{"compound": "substrate-free cubic CeO2 film (Fm-3m fluorite phase, (100) orientation, 6 cation layers)", "system": "with 3 HF taken up on each face per 29 Å² cell", "method": "r²SCAN+rVV10", "remark": "not checked against measurements", "avg. bond length (cation layer no. 1 from the surface, top/bottom avg.) [angstrom]": 2.322, "avg. bond length (cation layer no. 2 from the surface, top/bottom avg.) [angstrom]": 2.348, "avg. bond length (cation layer no. 3 from the surface, top/bottom avg.) [angstrom]": 2.350}
{"compound": "slab model of the orthorhombic Pbcn HfO2 (011) surface (free-standing, 8 cation layers)", "system": "indexed on a 4.9 × 5.7 × 5.2 Å cell, with 2 H2O taken up on each face per 38 Å² cell", "method": "r²SCAN+rVV10", "remark": "not checked against measurements; sensitive to the arrangement of H", "mean metal–ligand bond distance ⟨d⟩ in metal layer 1 numbered from the termination with the higher vacuum level [angstrom]": 2.042, "mean metal–ligand bond distance ⟨d⟩ in metal layer 2 numbered from the termination with the higher vacuum level [angstrom]": 2.080, "mean metal–ligand bond distance ⟨d⟩ in metal layer 3 numbered from the termination with the higher vacuum level [angstrom]": 2.083, "mean metal–ligand bond distance ⟨d⟩ in metal layer 4 numbered from the termination with the higher vacuum level [angstrom]": 2.080, "mean metal–ligand bond distance ⟨d⟩ in metal layer 5 numbered from the termination with the higher vacuum level [angstrom]": 2.080, "mean metal–ligand bond distance ⟨d⟩ in metal layer 6 numbered from the termination with the higher vacuum level [angstrom]": 2.083}